Simulation summary

Task: estimate the r²SCAN+rVV10 result for NbCr2InB4 in No. 47.
Answer: mean atomic volume 10.2 Å³/atom

Task: estimate the rVV10 result for YBrClI in No. 2 (+0.5% [010] uniaxial strain).
Answer: mean atomic volume 30.6 Å³/atom